{"compound": "CH adsorbed on Si-terminated C54-TiSi2(111)", "method": "rev-vdW-DF2", "Bader net charge Q_ads [e]": -1.78, "ΔWF on adsorption, 1.36 nm² per adsorbate [eV]": -0.07, "upper end of the adsorbate's harmonic vibrational spectrum [1/cm]": 2965}
{"compound": "C(ads) on NiSi(111) with mixed Ni–Si termination and 7.8 Si(ads) per nm² already present", "system": "simulation cell of 1.16 nm² in the surface plane", "method": "rev-vdW-DF2", "remark": "the surface itself rearranges", "Bader net charge Q_ads [e]": -2.62, "ΔWF on adsorption [eV]": -0.03, "upper end of the adsorbate's harmonic vibrational spectrum [1/cm]": 754}
{"compound": "SiH3 adsorbed on Cu(111)", "method": "rev-vdW-DF2", "Bader net charge Q_ads [e]": -0.01, "ΔWF on adsorption, 0.9 nm² per adsorbate [eV]": -0.15, "upper end of the adsorbate's harmonic vibrational spectrum [1/cm]": 2109}
{"compound": "SiH(NMe2)3 adsorbed on bare Ge(100), with buckled dimers (p(2×2))", "system": "molecularly adsorbed at 0.78 per nm²", "method": "r2SCAN+rVV10", "sum of the net atomic Bader charges over the adsorbate [e]": 0.18, "shift in the local vacuum level above the surface upon adsorption [eV]": -1.74}
{"compound": "atomic H adsorbed on GaN(0001), with H on three in four of the top Ga atoms", "system": "coverage 0.95 per nm²", "method": "r2SCAN+rVV10", "remark": "the slab has an unscreened polarization field; at best metastable, as a reacted form is lower in r2SCAN+rVV10; a bond of the surface opens", "sum of the net atomic Bader charges over the adsorbate [e]": 0.38, "shift in the local vacuum level above the surface upon adsorption [eV]": -0.13, "modulus of the adsorbate's Hirshfeld-projected spin magnetic moment [μB]": 0.02}
{"compound": "Ga2Cl6 adsorbed on hydroxylated α-Al2O3(0001), with 15.3 bridging OH per nm²", "system": "coverage 0.73 per nm², intact", "method": "r2SCAN+rVV10", "remark": "partly dissociated, with a bond stretched by over 18%; at best metastable, as a reacted form is lower in r2SCAN+rVV10", "sum of the net atomic Bader charges over the adsorbate [e]": -0.17, "shift in the local vacuum level above the surface upon adsorption [eV]": 2.52}
{"compound": "HCN adsorbed on Ru(0001) precovered with 9.8 CH per nm²", "system": "1.02 nm² cell", "method": "rev-vdW-DF2", "Bader net charge Q_ads [e]": -0.65, "ΔWF on adsorption [eV]": -0.05, "upper end of the adsorbate's harmonic vibrational spectrum [1/cm]": 2937}
{"compound": "SiMe3(NHSiMe3) adsorbed on bare amorphous InGaZnO4", "system": "molecularly adsorbed at 0.86 per nm²", "method": "r2SCAN+rVV10", "remark": "one small patch, and a learned potential made the glass; a bond of the surface opens", "sum of the net atomic Bader charges over the adsorbate [e]": 0.19, "shift in the local vacuum level above the surface upon adsorption [eV]": -1.11}
{"compound": "H2 adsorbed on hydroxylated β-Ga2O3(010), with 5.8 terminal OH and 5.8 bridging OH per nm²", "system": "coverage 0.73 per nm², intact", "method": "r2SCAN+rVV10", "sum of the net atomic Bader charges over the adsorbate [e]": 0.01, "shift in the local vacuum level above the surface upon adsorption [eV]": -0.02}
{"compound": "adsorbed SiIN(CH₃)₂ on Si-terminated Mo₃Si(110)", "method": "rev-vdW-DF2", "Bader net charge Q_ads [e]": -0.17, "ΔWF on adsorption, 1.35 nm² per adsorbate [eV]": -0.15, "upper end of the adsorbate's harmonic vibrational spectrum [1/cm]": 3024}
{"compound": "O₃/fluorinated w-ZnO(101̄0) (11.9 F nm⁻²)", "system": "molecularly adsorbed at 0.75 per nm²", "method": "r2SCAN+rVV10", "remark": "the surface is metastable, as it has a lower form", "sum of the net atomic Bader charges over the adsorbate [e]": -0.11, "shift in the local vacuum level above the surface upon adsorption [eV]": -0.17}
{"compound": "Ta(CH₃NCH₂)(N(CH₃)₂)/Al₃Ta(110) (Al-terminated)", "method": "rev-vdW-DF2", "Bader net charge Q_ads [e]": -1.02, "ΔWF on adsorption, 1.4 nm² per adsorbate [eV]": -0.64, "upper end of the adsorbate's harmonic vibrational spectrum [1/cm]": 2999}